First-principles data

At the DFT (PBEsol) level, ScYCs₂O₄ in P3̄m1 shows a mean electron mass of 0.45 m_e.
At the r2SCAN meta-GGA level, Ga₂Cr₅C₃ in R3̄m (remark: doubtful: it includes the strain energy of another functional's geometry) shows an energy of formation of -0.01 eV/atom.